Computed values

Calculations on FeAsSe in Pmn21 with r2SCAN yield a Fe-site Vzz of -8.86 ×10²¹ V/m², an EFG asymmetry parameter η at the Fe site of 0.55, an As-site Vzz of 23.0 ×10²¹ V/m², an EFG asymmetry parameter η at the As site of 0.65, an absolute value of the nuclear quadrupole coupling constant of arsenic of 173 MHz and a maximum arsenic nuclear quadrupole resonance (NQR) frequency of 92.4 MHz.

Calculations on BaFe3Sn6 in Cmcm with r2SCAN yield a mean atomic volume of 23.5 Å³ per atom.

Calculations on Y3IrAg2In3 in P-62m with r2SCAN yield an interband imaginary permittivity ε″ at 0.5 eV of 57, an interband imaginary permittivity ε″ at 0.75 eV of 48, an interband imaginary permittivity ε″ at 1 eV of 26, an interband imaginary permittivity ε″ at 1.25 eV of 17, an interband imaginary permittivity ε″ at 1.5 eV of 14 and an interband imaginary permittivity ε″ at 2 eV of 19.

With r2SCAN, we obtain for Cs3HSe2O8 in C2/m an average Bader charge of Cs of 0.91 e, an average Bader charge of H of 0.64 e, an average Bader charge of Se of 2.92 e and an average Bader charge of O of -1.15 e.

With r2SCAN, we obtain for LaIrPtGa2 in P4/nmm a shear modulus G of 39.8 GPa, an E of 109 GPa, a Poisson's coefficient ν of 0.37, a calculated density of 11.5 g/cc, a bulk modulus B of 136 GPa and a universal anisotropy of 0.03.

Calculations on RbInMo2O8 in P-3m1 with r2SCAN yield a Mo 4d orbital occupancy per atom of 3.4, a barycentre of the filled part of the Mo 4d band referenced to the valence band edge Ev of -3.25 eV, an O 2p orbital occupancy per atom of 4.8 and a barycentre of the filled part of the O 2p band referenced to the valence band edge Ev of -1.59 eV.

With r2SCAN, we obtain for Cu2ZnAl in Pmm2 a mean imaginary part of the interband dielectric function from 800 to 2500 nm of 22.

With r2SCAN, we obtain for Sr3Zn3Ga2 in Cmcm a 400–700 nm absorption cross section per volume of a sphere in water in the small-particle limit of 21 μm²/μm³ and a 700–1350 nm absorption cross section per volume of a sphere in water in the small-particle limit of 5.6 μm²/μm³.

Calculations on Pt3Cu5 in Cmmm with r2SCAN yield a resistivity–mean free path product along the worst axis of 11.2 ×10⁻¹⁶ Ω m².

With r2SCAN, we obtain for LaZrNi8B2 in P6/mmm a mean atoms-in-molecules (AIM) basin volume for La of 18.9 Å³, a mean atoms-in-molecules (AIM) basin volume for Zr of 13.4 Å³, a mean atoms-in-molecules (AIM) basin volume for Ni of 12.3 Å³ and a mean atoms-in-molecules (AIM) basin volume for B of 7.5 Å³.

With r2SCAN, we obtain for Y3PdPt2In3 in P-62m an In 5s orbital occupancy per atom of 1.1, a mean energy of the filled indium 5s states measured from the Fermi level of -5.91 eV, an In 5p orbital occupancy per atom of 2.3 and a mean energy of the filled indium 5p states measured from the Fermi level of -2.52 eV.

Calculations on Ba2CaPt4Zn3 in P-4m2 with r2SCAN yield a formation energy of -0.73 eV/atom.

Calculations on TiRh4Zn3 in P4/mmm with r2SCAN yield a closest Rh–Zn contact distance of 2.60 Å and a closest Ti–Rh contact distance of 2.61 Å.

With r2SCAN, we obtain for Hf3Al4C6 in R-3m (remark: metallic, and in good metals electrons carry most of the heat) an electronic thermal conductivity LσT at 300 K (Wiedemann–Franz) of 21 W/m·K, a Pugh's ductility index (B/G) of 1.36, a longitudinal wave velocity of 7.28 km s⁻¹, a transverse elastic wave velocity vt of 4.44 km s⁻¹, a vm of 4.90 km s⁻¹, a Debye temp. of 639 K and a κ_min of 1.7 W/m·K.

Calculations on FeTa2S4 in P-3m1 with r2SCAN+rVV10 yield a largest magnetic moment from the spin density integrated over an atomic sphere of 3.07 μ_B.

Calculations on K2Cr2TiTe6 in C2/m with r2SCAN+rVV10 yield a N(EF) of 0.079 per eV per atom.

With r2SCAN, we obtain for FePtAu2 in P4mm a bare intraband plasma frequency ħω_p of 6.41 eV, a minimum unscreened ħω_p over polarizations of 6.04 eV, an energy of the lowest-lying plasmon of 23.20 eV, a LSPR quality factor −ε′/ε″ (λ = 633 nm) of 0.43, a solar energy absorption of an opaque layer of 32 % and a luminous transmittance of a 10 nm thick film of 23 %.

Calculations on Tl2HgAuCl6 in C2/m with r2SCAN+rVV10 yield a mean atoms-in-molecules (AIM) basin volume for Tl of 31.4 Å³, a mean atoms-in-molecules (AIM) basin volume for Hg of 22.7 Å³, a mean atoms-in-molecules (AIM) basin volume for Au of 20.4 Å³ and a mean atoms-in-molecules (AIM) basin volume for Cl of 28.7 Å³.

With r2SCAN+rVV10, we obtain for In2PoS4 in I4/m a splitting of the top two valence bands of 0.76 eV.

With r2SCAN+rVV10, we obtain for La6Sb2Te3Se in C2/m an ωp of 2.96 eV, a root-mean-square Fermi velocity of 4.93 ×10⁵ m/s, an interconnect figure of merit ρλ of 29.0 ×10⁻¹⁶ Ω m², a smallest principal plasma frequency of 2.79 eV, a largest intraband plasma frequency of 3.19 eV and a ρ × λ (best axis) of 25.4 ×10⁻¹⁶ Ω m².

With r2SCAN, we obtain for Pd9AlSn2 in P4/mmm an ωp of 3.48 eV, a root-mean-square Fermi velocity of 3.36 ×10⁵ m/s, an interconnect figure of merit ρλ of 16.0 ×10⁻¹⁶ Ω m², a smallest principal plasma frequency of 3.29 eV, a largest intraband plasma frequency of 3.57 eV and a ρ × λ (best axis) of 15.8 ×10⁻¹⁶ Ω m².

Calculations on Zr3Pd2PtZn3 in P-62m with r2SCAN yield an interband imaginary permittivity ε″ at 0.5 eV of 118, an interband imaginary permittivity ε″ at 0.75 eV of 45, an interband imaginary permittivity ε″ at 1 eV of 30, an interband imaginary permittivity ε″ at 1.25 eV of 17, an interband imaginary permittivity ε″ at 1.5 eV of 16 and an interband imaginary permittivity ε″ at 2 eV of 25.

With r2SCAN, we obtain for MgIr2In4 in R-3m a mean atomic volume of 22.6 Å³ per atom.

Calculations on Rb3Ti3P7S25 in P6_3 with r2SCAN+rVV10 shifted to the HSE06 gap yield a static index of refraction (electronic only) of 2.29, an optical dielectric constant of 5.24, an index of refraction at 589 nm of 2.51, a zero-frequency electronic birefringence Δn(0) of 0.051, a birefringence at 589 nm of 0.040 and a threshold energy for direct absorption of 1 per micrometer of 2.35 eV.

Calculations on BaIrO3 (barium iridium trioxide) in P6_3mc with r2SCAN yield a λ_dip (reflectance) of 600 nm and a reflectance at the dip minimum of 10 %.

With r2SCAN, we obtain for LiLaAmSbO6 in P-1 a mean atoms-in-molecules (AIM) basin volume for Li of 3.1 Å³, a mean atoms-in-molecules (AIM) basin volume for La of 17.7 Å³, a mean atoms-in-molecules (AIM) basin volume for Am of 17.5 Å³, a mean atoms-in-molecules (AIM) basin volume for Sb of 8.6 Å³ and a mean atoms-in-molecules (AIM) basin volume for O of 13.3 Å³.

Calculations on K2MgCuH5 in Cmc2_1 with r2SCAN shifted to the HSE06 gap yield a static index of refraction (electronic only) of 1.84, an optical dielectric constant of 3.40, an index of refraction at 589 nm of 1.92, a zero-frequency electronic birefringence Δn(0) of 0.149, a birefringence at 589 nm of 0.199 and an Abbe number (νd) of 14.

With r2SCAN, we obtain for BaMgAg4In2 in R-3m an In 5p orbital occupancy per atom of 2.9 and a mean energy of the filled indium 5p states measured from the Fermi level of -2.30 eV.

With r2SCAN+rVV10, we obtain for Ca2CdSb2 in Pnma a second-order elastic constant C44 of 37.5 GPa, a second-order elastic constant C55 of 19.4 GPa and a second-order elastic constant C66 of 31.4 GPa.

Calculations on C12H13CuNO3 in P-1 with r2SCAN+rVV10 yield a mean atoms-in-molecules (AIM) basin volume for N of 13.6 Å³, a mean atoms-in-molecules (AIM) basin volume for H of 6.6 Å³, a mean atoms-in-molecules (AIM) basin volume for Cu of 10.6 Å³, a mean atoms-in-molecules (AIM) basin volume for C of 10.3 Å³ and a mean atoms-in-molecules (AIM) basin volume for O of 14.4 Å³.

With r2SCAN, we obtain for Hf4C2Sb in Cmcm an interband imaginary permittivity ε″ at 0.5 eV of 33, an interband imaginary permittivity ε″ at 0.75 eV of 31, an interband imaginary permittivity ε″ at 1 eV of 34, an interband imaginary permittivity ε″ at 1.25 eV of 26, an interband imaginary permittivity ε″ at 1.5 eV of 21 and an interband imaginary permittivity ε″ at 2 eV of 15.

With r2SCAN, we obtain for CuIn3 in P21/m a resistivity–mean free path product along the worst axis of 11.9 ×10⁻¹⁶ Ω m².